Within LAK on r2SCAN geometries, an H on metal at interstitial H (charge -1) in amorphous InGaZnO4 quenched at 3 K/ps (remark: such values missed their lab check, which had only other elements; a learned potential made the glass; most sites include a lasting rearrangement of the glass; most sites probably have a lower form) is found to have a site-averaged ²H NMR quadrupolar coupling magnitude C_Q (28 sites) of 0.055 MHz, a min. absolute ²H QCC (C_Q, 28 sites) of 0.029 MHz, a ²H C_Q magnitude (max. of 28 sites) of 0.082 MHz, a site-to-site variation in the absolute ²H quadrupole coupling constant C_Q (1σ, 28 sites) of 0.017 MHz, a size of the quadrupole coupling C_Q of ²H (mean over the 6 sites where it's bonded to 1 Ga and 1 Zn) of 0.066 MHz and a size of the quadrupole coupling C_Q of ²H (mean over the 3 sites where it's bonded to 1 In and 1 Ga) of 0.060 MHz.